* Fe2PtPd in P4/mmm, -1% biaxial strain parallel to (100): PBEsol density of states within about 0.2 eV of the Fermi level 0.620 states/eV per atom, mean Fermi velocity 4.289 10⁵ m/s, spin polarisation near the Fermi level -50.89 %, largest spin moment on one atom 2.907 μB, energy relative to the unstrained cell 2.816 meV/atom, mean in-plane stress, positive in tension -3.047 GPa
* Ta3Hf2C5 in C2/m, lattice parameters set to Ta3Ti2C5 values: PBEsol density of states within about 0.2 eV of the Fermi level 0.254 states/eV per atom